Computed values

CsAgPdBr6 in P312 was studied in r²SCAN+rVV10 shifted to the HSE06 gap, where its calculated onset above band gap equals 0.05 eV, its onset of direct absorption at 10 per μm equals 1.49 eV, its direct absorption at 589 nm equals 0.00 per μm and its efficiency of an ideal solar cell 0.5 μm thick by direct absorption equals 21.1 %.
Ce3NpO8 in R-3m was studied in r²SCAN shifted to the HSE06 gap, where its calculated onset above band gap equals 0.00 eV, its onset of direct absorption at 10 per μm equals 2.12 eV, its direct absorption at 589 nm equals 8.9 per μm and its efficiency of an ideal solar cell 0.5 μm thick by direct absorption equals 24.4 %.
NaCrP2Se6 in C2 was studied in r²SCAN+rVV10 shifted to the HSE06 gap, where its calculated onset above band gap equals 0.15 eV, its onset of direct absorption at 10 per μm equals 2.59 eV, its direct absorption at 589 nm equals 1.3 per μm and its efficiency of an ideal solar cell 0.5 μm thick by direct absorption equals 18.9 %.
SrAlRuO6 in P312 was studied in r²SCAN shifted to the HSE06 gap, where its calculated onset above band gap equals 0.00 eV, its onset of direct absorption at 10 per μm equals 1.39 eV and its efficiency of an ideal solar cell 0.5 μm thick by direct absorption equals 33.4 %.